First-principles data

Within ωB97M-V//ωB97X-D3(BJ), the dissociative (e,2e) reaction of gas-phase InH2(NiPr2) leading to neutral InH2 and structurally rearranged NiPr2⁺ (remark: not checked against measurements) is found to have a thermochemical threshold energy at 0 K of 7.77 eV.
the gas-phase dissociative electron attachment e⁻ + CH2 → CH + H⁻ was studied in r2SCAN-D4//ωB97X-D3(BJ) (remark: not checked against measurements), where its thermochemical threshold energy at 0 K equals 4.01 eV.
Within r2SCAN-D4//ωB97X-D3(BJ), the gas-phase dissociative ionization e⁻ + ZrH2Cl2 → ZrH2Cl⁺ + Cl + 2 e⁻ (remark: not checked against measurements) is found to have a thermochemical threshold energy at 0 K of 12.73 eV.
the dissociative attachment process e + SiH2FBr → H + SiHFBr⁻ in the gas phase was studied in PBE0-D3(BJ)//ωB97X-D3(BJ) (remark: not checked against measurements), where its thermochemical threshold energy at 0 K equals 1.63 eV.
Within r2SCAN-D4//ωB97X-D3(BJ), the gas-phase dissociative ionization e⁻ + SnCl2(SMe2) → SnCl2 + Me2S⁺ + 2 e⁻ (remark: not checked against measurements) is found to have a thermochemical threshold energy at 0 K of 9.29 eV.
the gas-phase dissociative ionization e⁻ + ZnMe(iPr) → ZnMe⁺ + iPr + 2 e⁻ was studied in PBE0-D3(BJ)//ωB97X-D3(BJ) (remark: not checked against measurements), where its thermochemical threshold energy at 0 K equals 9.80 eV.
Within B2GP-PLYP-D3(BJ)//ωB97X-D3(BJ), the gas-phase electron-impact dissociative ionization GaH2 + e⁻ → H⁺ + GaH + 2e⁻ (remark: not checked against measurements) is found to have a thermochemical threshold energy at 0 K of 15.21 eV.
Within ωB97M-V//ωB97X-D3(BJ), the dissociative attachment process e + AlH2 → H + AlH⁻ in the gas phase (remark: not checked against measurements) is found to have a thermochemical threshold energy at 0 K of 1.87 eV.
the reaction HOF(g) + e⁻ → OH(g) + F⁻(g) was studied in B2GP-PLYP-D3(BJ)//ωB97X-D3(BJ) (remark: not checked against measurements), where its thermochemical threshold energy at 0 K equals -1.50 eV.
the gas-phase electron-impact dissociative ionization e + SiHFClBr → SiHClBr⁺ + F + 2e was studied in PBE0-D3(BJ)//ωB97X-D3(BJ) (remark: not checked against measurements), where its thermochemical threshold energy at 0 K equals 14.10 eV.
the vapor-phase ion-pair formation reaction [InCl3]2 + e⁻ → [InCl3]⁺ + [InCl3]⁻ + e⁻ was studied in B2GP-PLYP-D3(BJ)//ωB97X-D3(BJ) (remark: not checked against measurements), where its thermochemical threshold energy at 0 K equals 9.99 eV.
Within ωB97M-V//ωB97X-D3(BJ), the gas-phase dissociative ionization e⁻ + SnMe(NH2) → Sn(NH2) + CH3⁺ + 2 e⁻ (remark: not checked against measurements) is found to have a thermochemical threshold energy at 0 K of 12.21 eV.
dissociative electron attachment to gas-phase CrI producing Cr⁻ and I was studied in r2SCAN-D4//ωB97X-D3(BJ) (remark: not checked against measurements; includes a large, rough spin-orbit shift), where its thermochemical threshold energy at 0 K equals 2.27 eV.
the gas-phase electron-impact dissociative ionization e + SiOF → SiO⁺ + F + 2e was studied in B2GP-PLYP-D3(BJ)//ωB97X-D3(BJ) (remark: not checked against measurements), where its thermochemical threshold energy at 0 K equals 15.20 eV.
the gas-phase dissociative ionization e⁻ + Si(OMe)3(OiPr) → Si(OMe)2(OiPr)⁺ + OCH3 + 2 e⁻ was studied in ωB97M-V//ωB97X-D3(BJ) (remark: not checked against measurements), where its thermochemical threshold energy at 0 K equals 11.15 eV.
the gas-phase dissociative ionization e⁻ + Bi(OMe) → Bi + OCH3⁺ (rearranged) + 2 e⁻ was studied in r2SCAN-D4//ωB97X-D3(BJ) (remark: not checked against measurements), where its thermochemical threshold energy at 0 K equals 9.53 eV.
the gas-phase dissociative electron attachment e⁻ + AcOtBu → (CH3)3COCO + CH3⁻ (parent molecule: tert-butyl acetate) was studied in B2GP-PLYP-D3(BJ)//ωB97X-D3(BJ) (remark: not checked against measurements), where its thermochemical threshold energy at 0 K equals 3.87 eV.
Within PBE0-D3(BJ)//ωB97X-D3(BJ), the gas-phase dissociative ionization e⁻ + TiF2(NMe2)2 → TiF2(NMe2)⁺ + NMe2 + 2 e⁻ (remark: not checked against measurements) is found to have a thermochemical threshold energy at 0 K of 10.52 eV.
the gas-phase ion-pair formation e⁻ + Si(O)MeF → SiOF⁻ + CH3⁺ + e⁻ was studied in r2SCAN-D4//ωB97X-D3(BJ) (remark: not checked against measurements), where its thermochemical threshold energy at 0 K equals 10.95 eV.
Within ωB97M-V//ωB97X-D3(BJ), the gas-phase ion-pair formation e⁻ + HfCl3(NEt2) → HfCl3⁻ + NEt2⁺ (rearranged) + e⁻ (remark: not checked against measurements) is found to have a thermochemical threshold energy at 0 K of 7.98 eV.
TiF2⁻ formation through loss of neutral NH2 in DEA to gaseous TiF2(NH2) was studied in r2SCAN-D4//ωB97X-D3(BJ) (remark: not checked against measurements), where its thermochemical threshold energy at 0 K equals 3.27 eV.
Within B2GP-PLYP-D3(BJ)//ωB97X-D3(BJ), the gas-phase electron-impact dissociative ionization e + PbOCl → PbCl⁺ + O + 2e (remark: not checked against measurements) is found to have a thermochemical threshold energy at 0 K of 9.96 eV.
the gas-phase dissociative electron attachment e⁻ + MoCpCl(CO)3 → MoCp(CO)3⁻ + Cl was studied in r2SCAN-D4//ωB97X-D3(BJ) (remark: not checked against measurements), where its thermochemical threshold energy at 0 K equals 0.49 eV.
the gas-phase electron-impact dissociative ionization GeClI2 + e⁻ → Cl⁺ + GeI2 + 2e⁻ was studied in r2SCAN-D4//ωB97X-D3(BJ) (remark: not checked against measurements), where its thermochemical threshold energy at 0 K equals 15.41 eV.
the gas-phase electron-impact dissociative ionization e + ReOCl → ReO⁺ + Cl + 2e was studied in ωB97M-V//ωB97X-D3(BJ) (remark: not checked against measurements; a ground state's spin is unsure), where its thermochemical threshold energy at 0 K equals 13.35 eV.
dissociative electron attachment to gas-phase SiOCl(OH) forming OH⁻ and SiOCl was studied in CCSD(T)//ωB97X-D3(BJ) (remark: not checked against measurements), where its thermochemical threshold energy at 0 K equals 3.50 eV.
the gas-phase dissociative electron attachment e⁻ + TiMeCl → TiMe⁻ + Cl was studied in PBE0-D3(BJ)//ωB97X-D3(BJ) (remark: not checked against measurements), where its thermochemical threshold energy at 0 K equals 4.28 eV.
the gas-phase dissociative ionization e⁻ + GeH(OMe) → Ge(OMe)⁺ + H + 2 e⁻ was studied in CCSD(T)//ωB97X-D3(BJ) (remark: not checked against measurements), where its thermochemical threshold energy at 0 K equals 9.39 eV.
Within B2GP-PLYP-D3(BJ)//ωB97X-D3(BJ), the gas-phase dissociative electron attachment e⁻ + MoCpMe(CO) → MoCpMe⁻ + CO (remark: not checked against measurements; a ground state's spin is unsure) is found to have a thermochemical threshold energy at 0 K of 1.02 eV.
the electron-induced heterolytic cleavage C2F3I → CFICF⁺ + F⁻ with isomerization of the cation in the gas phase (parent molecule: trifluoroiodoethylene) was studied in B2GP-PLYP-D3(BJ)//ωB97X-D3(BJ) (remark: not checked against measurements), where its thermochemical threshold energy at 0 K equals 10.90 eV.
the gas-phase dissociative ionization e⁻ + HfCp2Br2 → HfCpBr2⁺ + Cp + 2 e⁻ was studied in PBE0-D3(BJ)//ωB97X-D3(BJ) (remark: not checked against measurements), where its thermochemical threshold energy at 0 K equals 10.57 eV.
the gas-phase dissociative electron attachment e⁻ + Ni(MeCp) → Ni + MeCp⁻ was studied in PBE0-D3(BJ)//ωB97X-D3(BJ) (remark: not checked against measurements), where its thermochemical threshold energy at 0 K equals 1.00 eV.